First-principles data

SnGeO4 (I41/a)
functional: optB88-vdW
remark: doubtful
hole mass (harmonic mean over directions): 0.573 m_e

ScB2N3 (P63/mmc)
functional: optB88-vdW
density of states within about 0.4 eV of the Fermi level: 0.223 states/eV per atom

Co2KMg9 (P6/mmm, no. 191)
functional: MACE-MPA-0 (machine-learned potential)
bulk modulus: 24 GPa

ZnGa2Se2Te2 (C2)
functional: PBEsol
calculated smallest direct gap: 0.928 eV

Hf3Zr2N5 (R-3m)
functional: r2SCAN
lattice constant a: 3.208 Å
lattice constant c: 39.49 Å
density: 11.15 g/cm³
mean distance to the nearest neighbour: 2.247 Å
shortest distance from Zr to its first shell of neighbours: 2.313 Å
longest distance from Zr to its first shell of neighbours: 2.323 Å

Na3As-type Na3Sb, ε_biax = +2.4% in the (11-20) plane
functional: HSE06@PBE
calculated smallest direct gap: 0.869 eV
measured: Na3Sb (hexagonal, Na3As type, P63/mmc): band gap = 1.1 eV (n-type)

BiKO6TaY (P4mm, no. 99)
functional: MACE-MPA-0+D3(BJ) (machine-learned potential)
formation energy: -2.6 eV per atom

HfSi2O6 (C222), on the lattice of TiSi2O6
functional: PBE
calculated smallest direct gap: 6.073 eV